Simulation summary

[r2SCAN] orthorhombic SnCu₃ (Cmcm, no. 63), V(Sn)× center, Wyckoff 4c, x = 0, y = 0.92, z = 0.25, tin-rich (remark: ends as Cu on Sn's site beside a vacancy of Cu): unrelaxed formation energy = 1.76 eV, change of net moment = 0.0 μB
[r2SCAN+rVV10] InGaAs2 (I-42d), neutral In vacancy, In-rich: unrelaxed formation energy = 4.27 eV